Simulation summary

The reaction O-H* + O-SiH(NMe2)2* → (O)2SiH(NMe2)* + HNMe2 (later ligand exchange; following O-H* + SiH(NMe2)3 → O-SiH(NMe2)2* + HNMe2; the grafted Si is bonded to one O of the surface) on monoclinic HfO₂(001) bearing 7.6 bridging OH per nm² (hydroxylated) (simulation box cross-sectional area: 1.06 nm2) was studied in rev-vdW-DF2//r²SCAN+rVV10 (remark: r2SCAN+rVV10 missed its lab check on barriers; a higher saddle may lie on the way; a lower path may exist), where its activation energy equals 0.82 eV.